Compound; Symmetry; System; Method; Remark; Result
interstitial O near the interface of amorphous Al2O3 on amorphous InGaZnO4; -; 4.1 Å into the amorphous InGaZnO4 from interface 2, bonded to 1 Ga + 1 O + 1 Zn at charge 0, bonded to 1 Al + 2 In + 1 Zn at charge -2; hybrid DFT (HSE06); "one site in one model; shallow levels aren't counted; includes a wider rearrangement of the stack; its depth differs with its charge"; "q(E_F = E_VBM), a-InGaZnO₄ 0.00 e; thermodynamically stable charge state for E_F at the a-InGaZnO₄ CBM -2 e"
2H-molybdenum disulfide; -; P–N complex (PS–NS), 2H polytype, lattice parameters from experiment, C3v defect in the 0 charge state; DFT (PBEsol); the structure may be metastable in r2SCAN; "⟨d(N–Mo)⟩ over 3 Mo neighbors of the defect N 2.002 Å; P–N bond length at the defect 2.004 Å"
clean Mo(211) surface after uptake of 16.5 Br atoms/nm²; -; periodic surface cell, 0.97 nm² in area; r2SCAN+rVV10; "a rebuilt layer, which a real surface needn't reach; r2SCAN+rVV10's magnetism here may be an artefact; this method missed its lab check on level shifts"; "φ 5.59 eV; shift in work function (ΔΦ) caused by the surface modification 1.40 eV"
an extra O atom in amorphous Ni50Ta50; -; in one cell, at the highest saddle of the easiest endless path, with nearby atoms Ni 1.87, Ta 2.01, Ta 2.05, Ta 2.12 Å away, without zero-point energy; DFT (r2SCAN); "not checked against measurements; the glass itself settled at a site, which makes this unsure; a most stable site has a host atom moved to another place, and a lower one may have been missed; for H in metallic glasses such barriers are mostly above the measured ones; a learned potential made the glass"; E_a,diff 2.34 eV
orthorhombic rhodium silicide; Pnma; In impurity, element-rich limits at μ_i = μ_i(pure element) or where a vacancy formation energy reaches zero, other compounds neglected; optB86b-vdW on r2SCAN geometries; the same calculation in r2SCAN missed its lab check; "equilibrium activation energy Q for diffusion via Si vacancies in the Rh-rich limit, measured from its lowest-energy site 2.41 eV; equilibrium activation energy for diffusion by the Si vacancy mechanism, relative to its most stable site (Si-rich limit) 4.50 eV"
antipolar o-Hf₀.₅Zr₀.₅O₂ (Pbca); -; in-plane cell vectors of the polar phase's (011) plane scaled by +3% biaxial strain, own orientation of lowest energy, one special quasi-random Hf₁₆Zr₁₆O₆₄ cell; HSE06 on r2SCAN+rVV10 geometries; not checked against measurements; energy difference from the polar Pca2_1 film, E − E_film(Pca2_1) 16.8 meV per formula unit
second transition state for Zr–O bond cleavage in Zr(OH)₃-OZr(OH)₃ (ZrO₂ cluster model) by H₂SO₄ in aqueous solution; -; "3 further explicit waters, etchant at 1 mol/L, its parts already together, a path on which the metal first binds the new group; at this point: H transfer"; B3LYP-D4/C-PCM; -; "Zr-O bond distance (bond to the leaving group) 2.084 Å; magnitude of the unstable-mode frequency 815 cm-1"
a-InGaZnO (In:Ga:Zn = 2:1:3); -; "O atom (bonded to 2 In and 2 Zn; 2.79 Å from the defect) at an O vacancy holding one H (charge -1; as H on metal; the missing O was bonded to 2 In, 1 Ga and 1 Zn; nearest metals In at 2.0 Å, In at 2.2 Å, Zn at 2.5 Å, Ga at 3.0 Å and Zn at 3.1 Å)"; DFT (r2SCAN); "not checked against measurements; a learned potential made the glass; metals trap two of the electrons, and in HSE06 such forms are almost never as stable as charge +1; without the cell's charged background, about 0.2 eV higher per unit of positive charge; with the core hole its sign may differ"; "initial-state ΔBE(O 1s) vs. the O mean in the defect-free film 0.14 eV; O 1s BE shift (initial state only, same atom, defective minus pristine) -0.01 eV"
Al₀.₂₅Ga₀.₇₅N coherently grown on (0001)-oriented GaN; -; "N atom (bonded to 1 Al at 1.90 Å and 3 Ga at 1.94 to 1.97 Å; 3.2 Å from the defect's centre; 1.6 Å into the Al0.25Ga0.75N from the interface at the N face (000-1) of GaN) at an N vacancy (charge +1; 1.6 Å into the Al0.25Ga0.75N from the interface at the N face (000-1) of GaN) in a stack"; HSE06 ΔSCF; "atoms' shifts narrowly missed their lab check; one small model of the interface; the alloy is an ordered stand-in"; ΔE_B(N 1s) relative to the same atom in the defect-free system 0.42 eV
NiAl; Pm-3m; dissolved Ca, rich limits set by the pure elements or spontaneous vacancies, ignoring other compounds; PBEsol on r2SCAN geometries; "the same calculation in r2SCAN missed its lab check; may not be converged with the cell's size; this route is in doubt"; "equilibrium activation energy for diffusion by the Ni vacancy mechanism, relative to its most stable site (Ni-rich limit) 6.25 eV; equilibrium activation energy Q for diffusion via Ni vacancies in the Al-rich limit, measured from its lowest-energy site 2.90 eV"
cubic aluminum phosphide; -; F dopant on a P site (FP), charge-neutral defect, F relaxed from the lattice site to an interstitial-like position next to a vacancy; PBEsol (partly with r2SCAN force constants) + T-matrix; not checked against measurements; lowest resonant phonon-scattering frequency, sharp or broad, from the scattering phase shifts 2.5 THz
W(110) clean surface; -; "reaction Cl* + AlMe2* → AlMe2Cl (ligand's removal by a reducing agent's fragment; following AlMe2Cl → AlMe2* + Cl*; the grafted Al is bonded to four W of the surface), slab model with a 1.13 nm² lateral cell"; r2SCAN+rVV10; "not checked against measurements; the starting surface has a lower form"; "reaction barrier 0.45 eV; overall energy barrier including desorption (largest rise from any state to a later one) 2.79 eV"
hexagonal tantalum diboride; P6/mmm; interstitial Be (Beᵢ) diffusion; RPBE on r2SCAN geometries; not checked against measurements; "migration barrier in all three dimensions 2.18 eV; formation energy of the highest transition state for Be migration, referenced to bulk Be 6.71 eV; true interstitial energy above the ground-state configuration on a host lattice site 1.57 eV; activation energy for migration as a true interstitial, with no stop on a host atom's site 0.62 eV"
an O vacancy near the interface of amorphous SiO2 on monolayer MoS2; -; 8.0 Å into the amorphous SiO2 from interface 1, total charge 0, reaction: Si-Si + H2 → Si-H + H-Si; r2SCAN+rVV10; "one path at one site in one model; may include a change elsewhere in the stack; not checked against measurements"; "initial-state energy, E_IS, with the lone neutral site and H₂ in the gas phase as the energy zero 0.13 eV; transition-state energy relative to the isolated neutral site and gas-phase H₂ 2.24 eV; final-state energy relative to the isolated neutral site and gas-phase H₂ -0.79 eV"
the gas-phase protolysis Al(C2H5)F2 + HF → AlF3 + C2H6; -; -; ωB97X-D3(BJ); -; "new Al–F bond length in the first product 1.64 Å; Mayer bond order between the newly bonded Al and F atoms in the first product 1.15; net atomic charge of Al in the first product by Hirshfeld partitioning 0.86 e; distance between the newly bonded H and C atoms in the second product 1.10 Å; second-product Mayer bond order for the newly created H–C bond 0.98"
orthorhombic (Pca2_1) ZrO₂(001) ferroelectric capacitor with Mo(110) electrodes at zero bias; -; 8 cation planes thick, bcc Mo strained to fit the film, abrupt single-domain model, polarization counted from cubic fluorite, with 1/2 O added and 1/2 H added for each outermost cation at its top interface, polarized away from the top interface; PBEsol on r2SCAN+rVV10 geometries; not checked against measurements; top-interface n-type SBH change from its stoichiometric value -0.16 eV
O vacancy near the interface of SiO2 on Si3N4 (model 2); -; site in the amorphous SiO₂ film, 5.4 Å off interface 1, CN = 2 (Si), electron chemical potential at the a-Si₃N₄ VBM, with respect to O₂ molecules; HISS; "one site in one model; not checked against measurements"; formation energy, charge state 0 5.60 eV
ordered Hf₀.₅Zr₀.₅O₂; Pc; Hf vacancy (VHf), total magnetic moment 1 μB for q = -1 and 0 μB for q = -2; DFT (r2SCAN); "the host also self-traps holes; such energies were too low in their lab check"; "photon energy of vertical emission on hole capture at charge -2, if radiative 0.12 eV; vertical optical transition energy for hole ionization at q = -1 2.55 eV"
AlN(10-10), with one OH on each top Al and one H on each top N; -; "etch step *Al + *NH2 + HBr(g) → *Al-Br + NH3(g) (HBr turning NH2 into NH3; once the site has reacted with 1 HBr), 0.93 nm² cell"; r2SCAN+rVV10; the surface is metastable, as it has a lower form; d(Al–Br) of the new bond in the product 2.46 Å
RuF₅* dissociation to RuF₄* + F* on O/Ru(0001) with 9.8 O atoms/nm²; -; slab area 1.02 × 10⁻¹⁴ cm² per cell; RPBE//rev-vdW-DF2; -; "barrier height from the adsorbed reactant to the transition state 1.67 eV; saddle-point energy with respect to the gaseous reactant 0.85 eV"
a-InGaZnO (In:Ga:Zn = 10:1:1); -; "O atom (of a hydroxyl; neighbours Zn at 1.99 Å (which has 5 O), In at 2.25 Å (6 O), In at 2.33 Å (5 O); H at 0.988 Å; 0.99 Å from the defect) at interstitial H (charge +1; as a hydroxyl; nearest metals Zn at 2.5 Å, In at 2.8 Å, In at 2.9 Å, In at 2.9 Å and In at 3.0 Å), broadened by 1 eV, energy scale aligned to the experimental peak of ZnO"; LAK with a full core hole on r2SCAN geometries; "not checked against measurements; a learned potential made the glass"; oxygen K-shell absorption cross-section σ at the spectrum's only peak 1.24 Mb
α-cristobalite SiO2(101) with 4.9 single silanols per nm²; -; "band of the O-C stretch of CH3 bonded to O (the 2nd highest in wavenumber of 3 such; one mode per cell) at the reacting site before the step O-Hf(OMe)3* + H2S → O-Hf(OMe)2(SH)* + MeOH (earlier: Hf(OMe)4 monomer binds at O-H and loses OMe as MeOH), 1.6 nm² cell"; r2SCAN+rVV10; not checked against measurements; infrared intensity I_⊥ (per cell, field perpendicular to the surface plane) 50 km/mol
amorphous Ga-Zn oxide (Ga:Zn = 5:1); -; "O atom (bonded to 2 Ga and 1 Zn; to 3 Ga without the defect; 3.12 Å from the defect) at an O vacancy (charge +2; the missing O was bonded to 2 Ga and 1 Zn; nearest metals Zn at 2.2 Å, Ga at 2.4 Å, Ga at 2.9 Å, Zn at 3.3 Å and Ga at 3.3 Å)"; DFT (r2SCAN); "such values missed their lab check; a learned potential made the glass; includes a lasting rearrangement of the glass"; "electric quadrupole coupling constant C_Q of the O-17 nucleus 5.96 MHz; asymmetry η_Q of the quadrupole coupling tensor 0.24"
TiN(111), with a full layer of NH in the places of the next N; -; "surface N atom (bonded to 3 Ti, and to Al of the adsorbate; level with the adsorbate-free surface's top heavy atom) beside intact adsorbed AlMe2Cl, coverage 1.08 per nm²"; r2SCAN+rVV10; "an idealized termination; a bond of the surface opens"; "d(N–Ti) 2.01 Å; N–Al bond length to the adsorbate 1.93 Å"